Co2PtAl4 (R3m), 50% unlike-species pairs, R3m ordering
functional: BEEF-vdW
theoretical E_gap: 0.0 eV

IrPd2Ge4 (P-1), +2% uniaxial deformation along [001]
functional: r2SCAN meta-GGA
theoretical E_gap: 0.0 eV